Q: What does HSE06+D3(BJ) give for an O dangling bond (backed by three Hf) with added H near the interface of amorphous HfO2 on monolayer MoS2 (2.0 Å into the amorphous HfO2 from interface 1) (remark: one site in one model; a lower structure may be missing; not checked against measurements)?
A: The binding energy (positive if bound) relative to interstitial H 5.4 Å into the amorphous HfO2 (Fermi level at mid-gap of monolayer MoS2) is 0.11 eV and the binding energy (positive if bound) relative to interstitial H 5.4 Å into the amorphous HfO2 (Fermi level at the CBM of monolayer MoS2) is 0.11 eV.